Simulation summary

compound	symmetry	system	theory	remark	result
Mg$_{3}$TaN$_{4}$	I4/mmm	(100) surface, slab: large	DFT (r2SCAN)	-	r²SCAN adsorption energy of Cl -0.58 eV
Mg$_{2}$Zr$_{3}$Zn$_{2}$	I4/mmm	(001) surface	DFT (r2SCAN)	-	r²SCAN adsorption energy of Cl -2.16 eV; r2SCAN-calculated adsorption energy E$_{ads}$ for OH -1.48 eV; E$_{ads}$(Cl) − E$_{ads}$(OH) (r²SCAN) -0.68 eV
Mg$_{2}$In$_{3}$	Cmmm	(010) surface, slab: large	DFT (r2SCAN)	-	r²SCAN adsorption energy of Cl -0.92 eV
Ir10BeZn9	Cm	(20-3) surface, slab: large	DFT (r2SCAN)	-	r²SCAN adsorption energy of Cl -1.91 eV
Mg3Cu2Al	Fd-3m	(111) surface, slab: large	DFT (r2SCAN)	-	r²SCAN adsorption energy of Cl -2.06 eV; r2SCAN-calculated adsorption energy E$_{ads}$ for OH -1.90 eV; E$_{ads}$(Cl) − E$_{ads}$(OH) (r²SCAN) -0.17 eV
Ti$_{2}$MnAl	Pmma	(001) surface, slab: large	DFT (r2SCAN)	-	r²SCAN adsorption energy of Cl -2.04 eV; r2SCAN-calculated adsorption energy E$_{ads}$ for OH -1.95 eV; E$_{ads}$(Cl) − E$_{ads}$(OH) (r²SCAN) -0.09 eV
Zn2Al	P-3m1	slab: large	DFT (r2SCAN)	-	r²SCAN adsorption energy of Cl -0.93 eV
Mg$_{3}$Cu$_{2}$Be	Fd-3m	(111) surface, slab: large	DFT (r2SCAN)	-	r²SCAN adsorption energy of Cl -2.49 eV; r2SCAN-calculated adsorption energy E$_{ads}$ for OH -2.14 eV; E$_{ads}$(Cl) − E$_{ads}$(OH) (r²SCAN) -0.35 eV
Ti$_{2}$ZnAl	P4/mmm	slab: large	DFT (r2SCAN)	−2.35 eV on another face	r²SCAN adsorption energy of Cl -3.18 eV
Ti$_{2}$Al$_{3}$N	P6$_{3}$/mmc	(0001) surface, slab: large	DFT (r2SCAN)	-	r²SCAN adsorption energy of Cl -1.62 eV; r2SCAN-calculated adsorption energy E$_{ads}$ for OH -1.06 eV; E$_{ads}$(Cl) − E$_{ads}$(OH) (r²SCAN) -0.56 eV
Mg8InBi6	R-3	(0001) surface	DFT (r2SCAN)	-	r²SCAN adsorption energy of Cl -1.24 eV
TiBeSi	Pnma	-	DFT (r2SCAN)	−2.37 eV on another face	r²SCAN adsorption energy of Cl -1.54 eV
Co2NiGe3	Pnma	(031) surface, slab: large	DFT (r2SCAN)	-	r²SCAN adsorption energy of Cl -0.99 eV
Mg$_{3}$Cu$_{3}$Be	P3m1	(0001) surface, slab: large	DFT (r2SCAN)	-	r²SCAN adsorption energy of Cl -1.98 eV; r2SCAN-calculated adsorption energy E$_{ads}$ for OH -1.86 eV; E$_{ads}$(Cl) − E$_{ads}$(OH) (r²SCAN) -0.12 eV
CuAl	Pmma	(100) surface, slab: large	DFT (r2SCAN)	-	r²SCAN adsorption energy of Cl -0.83 eV
Co$_{4}$Be$_{3}$Ge	Im-3m	(110) surface, slab: large	DFT (r2SCAN)	-	r²SCAN adsorption energy of Cl -1.83 eV; r2SCAN-calculated adsorption energy E$_{ads}$ for OH -1.38 eV; E$_{ads}$(Cl) − E$_{ads}$(OH) (r²SCAN) -0.44 eV